DFT results

## CaBi2SnO6 (space group R3, #146)
HSE12 results
lowest optical-branch frequency at the BZ center (negative for an imaginary mode): 77.60 cm^-1

## Ba2N2H (space group C2/c, #15)
vdW-DF2 results
lowest optical-branch frequency at the BZ center (negative for an imaginary mode): 60.08 cm^-1

## Ba2LaNbO6 (space group R-3, #148)
DFT (r2SCAN) results
lowest optical-branch frequency at the BZ center (negative for an imaginary mode): 31.13 cm^-1
⟨ε_∞⟩: 4.487
orientationally averaged refractive index in the long-wavelength limit: 2.118
optical birefringence (extraordinary minus ordinary): -0.025

## Ti3Os (space group Immm, #71)
DFT-PBEsol results
lowest optical-branch frequency at the BZ center (negative for an imaginary mode): 152.4 cm^-1

## Zn2Si (space group Immm, #71)
DFT-PBEsol results
lowest optical-branch frequency at the BZ center (negative for an imaginary mode): 74.92 cm^-1

## WCuIrRh (space group I-4m2, #119)
PET-OMat-S (machine-learned potential) results
lowest optical-branch frequency at the BZ center (negative for an imaginary mode): 122.5 cm^-1

## Zr2WSi6 (space group C222, #21)
DFT-PBEsol results
lowest optical-branch frequency at the BZ center (negative for an imaginary mode): 107.3 cm^-1
dimensionless electron–phonon coupling λ_el-ph: 0.255
mean free path of electrons at room temperature: 13.84 nm

## ordered Al2Sb0.5As0.5Bi (space group I-4, #82)
DFT-PBEsol results
lowest optical-branch frequency at the BZ center (negative for an imaginary mode): 49.07 cm^-1

## ordered Al0.5Ga0.5S (space group Cm, #8)
rVV10 results
lowest optical-branch frequency at the BZ center (negative for an imaginary mode): 68.10 cm^-1

## CdPb2Se3 (space group P-3m1, #164), using the MgPb2Se3 cell parameters
DFT (r2SCAN) results
lowest optical-branch frequency at the BZ center (negative for an imaginary mode): 49.28 cm^-1

## RuSi2 (space group I4/mcm, #140), using the CoSi2 cell parameters
DFT (r2SCAN) results
lowest optical-branch frequency at the BZ center (negative for an imaginary mode): -118.9 cm^-1

## ordered Ba0.5Ca0.5IrGe3 (space group Amm2, #38), pressurized to 9 GPa
DFT-PBEsol results
lowest optical-branch frequency at the BZ center (negative for an imaginary mode): 79.09 cm^-1

## La2CCl2 (space group P-3m1, #164)
r2SCAN+D3(BJ) results
lowest optical-branch frequency at the BZ center (negative for an imaginary mode): -99.62 cm^-1

## Y2LaInO (space group P4/mmm, #123)
SevenNet-l3i5 (machine-learned potential) results
lowest optical-branch frequency at the BZ center (negative for an imaginary mode): 52.93 cm^-1

## HfZr2S2Se4 (space group P3m1, #156), pressurized to 1.5 GPa
MACE-MPA-0+D3(BJ) (machine-learned potential) results
lowest optical-branch frequency at the BZ center (negative for an imaginary mode): 20.84 cm^-1

## ordered AlSb0.25As0.75 (space group P21, #4)
HISS results
lowest optical-branch frequency at the BZ center (negative for an imaginary mode): 84.30 cm^-1

## ordered Mg0.5Hg0.5GeAs2 (space group I-4, #82), +2.4% strain along [001], no Poisson relaxation
DFT (r2SCAN) results
lowest optical-branch frequency at the BZ center (negative for an imaginary mode): 43.73 cm^-1

## MgBe5S2Te4 (space group P3m1, #156), +3% [0001] uniaxial strain
hybrid DFT (HSE06) results
lowest optical-branch frequency at the BZ center (negative for an imaginary mode): 34.89 cm^-1

## In3AlN3Sb (space group Cm, #8)
PET-MAD-S 1.6 (machine-learned potential) results
lowest optical-branch frequency at the BZ center (negative for an imaginary mode): 77.14 cm^-1

## Ca2MgN2 (space group C2/m, #12), -1% isotropic strain within the (001) plane
DFT (r2SCAN) results
lowest optical-branch frequency at the BZ center (negative for an imaginary mode): 147.5 cm^-1

## CdZn5Se6 (space group P3m1, #156)
DFT (r2SCAN) results
lowest optical-branch frequency at the BZ center (negative for an imaginary mode): 27.92 cm^-1
⟨ε_∞⟩: 6.354
orientationally averaged refractive index in the long-wavelength limit: 2.521

## HfIr2Ga (space group I4/mmm, #139)
MACE-MPA-0 (machine-learned potential) results
lowest optical-branch frequency at the BZ center (negative for an imaginary mode): 86.52 cm^-1

## chalcopyrite CdSiAs2 (space group I-42d, #122), under +1.5% shear between [110] and [001]
B3LYP+SOC results
lowest optical-branch frequency at the BZ center (negative for an imaginary mode): 56.35 cm^-1

## Ba2GdSbO6 (space group Fm-3m, #225)
DFT-PBEsol results
lowest optical-branch frequency at the BZ center (negative for an imaginary mode): -86.12 cm^-1